First-principles data

| Crystal | Symmetry | Method | Result | experiment |
|---|---|---|---|---|
| CsKPt | Pnma | HSE | theoretical least direct gap 2.24 eV | - |
| Rb2Mg2O3 | I213 | HSE | theoretical least direct gap 3.06 eV; density 2.85 g/cm³ | - |
| monoclinic ordered Hf0.5Ti0.5O2 | P2/c | HSE | theoretical least direct gap 4.53 eV | - |
| cubic thallium hexachloroplatinate | Fm-3m | HSEsol | theoretical least direct gap 2.75 eV; theoretical band gap with spin-orbit coupling 2.71 eV; density 5.89 g/cm³; energy above competing phases -93 meV/atom | density = 5.76 g/cm³ (290 K) |